{"compound": "gaseous WCl5(NHMe2)", "system": "name: pentachloro(dimethylamine)tungsten", "method": "binary-encounter-Bethe (BEB) theory on G0W0 levels//ωB97X-D3(BJ)", "remark": "not checked against measurements", "electron-impact total ionization cross section (TICS) at 10 eV [Å²]": 0.149, "electron-impact total ionization cross section (TICS) at 12 eV [Å²]": 1.06, "electron-impact total ionization cross section (TICS) at 15 eV [Å²]": 4.86, "electron-impact total ionization cross section (TICS) at 20 eV [Å²]": 12.4, "electron-impact total ionization cross section (TICS) at 30 eV [Å²]": 22.4, "electron-impact total ionization cross section (TICS) at 50 eV [Å²]": 30.1}
{"compound": "gaseous LaCl2(SH)", "system": "name: dichloro(sulfanyl)lanthanum", "method": "binary-encounter-Bethe (BEB) theory on G0W0 levels//ωB97X-D3(BJ)", "remark": "not checked against measurements", "electron-impact total ionization cross section (TICS) at 10 eV [Å²]": 0.0237, "electron-impact total ionization cross section (TICS) at 12 eV [Å²]": 0.920, "electron-impact total ionization cross section (TICS) at 15 eV [Å²]": 3.92, "electron-impact total ionization cross section (TICS) at 20 eV [Å²]": 8.10, "electron-impact total ionization cross section (TICS) at 30 eV [Å²]": 13.1, "electron-impact total ionization cross section (TICS) at 50 eV [Å²]": 16.7}
{"compound": "gaseous RuH(PF3)4", "system": "name: hydridotetrakis(trifluorophosphine)ruthenium", "method": "binary-encounter-Bethe (BEB) theory on G0W0 levels//ωB97X-D3(BJ)", "remark": "not checked against measurements", "electron-impact total ionization cross section (TICS) at 10 eV [Å²]": 0.165, "electron-impact total ionization cross section (TICS) at 12 eV [Å²]": 0.731, "electron-impact total ionization cross section (TICS) at 15 eV [Å²]": 2.11, "electron-impact total ionization cross section (TICS) at 20 eV [Å²]": 5.86, "electron-impact total ionization cross section (TICS) at 30 eV [Å²]": 14.7, "electron-impact total ionization cross section (TICS) at 50 eV [Å²]": 23.9}
{"compound": "gaseous ZnMe(NHMe)", "system": "name: methyl(methylamido)zinc", "method": "binary-encounter-Bethe (BEB) theory on G0W0 levels//ωB97X-D3(BJ)", "remark": "not checked against measurements", "electron-impact total ionization cross section (TICS) at 10 eV [Å²]": 0.284, "electron-impact total ionization cross section (TICS) at 12 eV [Å²]": 0.799, "electron-impact total ionization cross section (TICS) at 15 eV [Å²]": 1.95, "electron-impact total ionization cross section (TICS) at 20 eV [Å²]": 4.41, "electron-impact total ionization cross section (TICS) at 30 eV [Å²]": 8.01, "electron-impact total ionization cross section (TICS) at 50 eV [Å²]": 11.1}
{"compound": "gaseous FeCl(CO)4", "system": "name: tetracarbonylchloroiron", "method": "binary-encounter-Bethe (BEB) theory on G0W0 levels//ωB97X-D3(BJ)", "remark": "not checked against measurements", "electron-impact total ionization cross section (TICS) at 10 eV [Å²]": 0.185, "electron-impact total ionization cross section (TICS) at 12 eV [Å²]": 0.897, "electron-impact total ionization cross section (TICS) at 15 eV [Å²]": 2.18, "electron-impact total ionization cross section (TICS) at 20 eV [Å²]": 5.08, "electron-impact total ionization cross section (TICS) at 30 eV [Å²]": 10.7, "electron-impact total ionization cross section (TICS) at 50 eV [Å²]": 16.3}
{"compound": "gaseous Fe(CO)5", "system": "name: pentacarbonyliron", "method": "binary-encounter-Bethe (BEB) theory on G0W0 levels//ωB97X-D3(BJ)", "remark": "not checked against measurements", "electron-impact total ionization cross section (TICS) at 10 eV [Å²]": 0.289, "electron-impact total ionization cross section (TICS) at 12 eV [Å²]": 0.795, "electron-impact total ionization cross section (TICS) at 15 eV [Å²]": 1.50, "electron-impact total ionization cross section (TICS) at 20 eV [Å²]": 4.30, "electron-impact total ionization cross section (TICS) at 30 eV [Å²]": 9.95, "electron-impact total ionization cross section (TICS) at 50 eV [Å²]": 15.6}
{"compound": "gaseous MoSF", "system": "name: fluorosulfidomolybdenum", "method": "binary-encounter-Bethe (BEB) theory on G0W0 levels//ωB97X-D3(BJ)", "remark": "not checked against measurements", "electron-impact total ionization cross section (TICS) at 10 eV [Å²]": 0.128, "electron-impact total ionization cross section (TICS) at 12 eV [Å²]": 0.872, "electron-impact total ionization cross section (TICS) at 15 eV [Å²]": 2.40, "electron-impact total ionization cross section (TICS) at 20 eV [Å²]": 4.73, "electron-impact total ionization cross section (TICS) at 30 eV [Å²]": 7.71, "electron-impact total ionization cross section (TICS) at 50 eV [Å²]": 9.85}
{"compound": "gaseous PtI2", "system": "name: platinum diiodide", "method": "binary-encounter-Bethe (BEB) theory on Hartree-Fock orbitals with an ωB97M-V threshold", "remark": "not checked against measurements; its ionization threshold is unsure", "electron-impact total ionization cross section (TICS) at 10 eV [Å²]": 0.0785, "electron-impact total ionization cross section (TICS) at 12 eV [Å²]": 1.16, "electron-impact total ionization cross section (TICS) at 15 eV [Å²]": 3.83, "electron-impact total ionization cross section (TICS) at 20 eV [Å²]": 7.59}